half-Heusler ScPtSb in F4̄3m by r2SCAN, without spin-orbit coupling, at 300 K -> m*_DOS,e 2.84 m_0, hole density-of-states effective mass 1.24 m_0
TlSmS₂ in R3̄m by r2SCAN -> m*_DOS,e 3.45 m_0, hole density-of-states effective mass 0.40 m_0, minimum energy separation to the next conduction band for states near the CBM 0.10 eV, minimum directional electron effective mass 0.63 m_0, largest principal value of the conduction-band effective mass tensor 7.23 m_0, energy separation between the CBM and the opposite-spin conduction band edge 0.00 eV